Calculated properties

| compound | case | functional | remark | ETS − EIS, with the adsorbed reactant as initial state [eV] | Ea,app (from the gas-phase reactant) [eV] | transition-state energy relative to that on the clean surface, both referenced to the gas phase [eV] |
|---|---|---|---|---|---|---|
| reaction Co(acac)2* → Co(CH3C(O)CHC(CH2)O)(acac)* + H* on Si-terminated CoSi2(111) precovered with 8.1 H per nm² | 1.49 nm² cell, acac: acetylacetonate | optB88-vdW//rev-vdW-DF2 | the same calculation in rev-vdW-DF2 missed its lab check on clean surfaces' barriers; the layer has a lower arrangement that the search missed | 0.58 | -1.68 | -0.10 |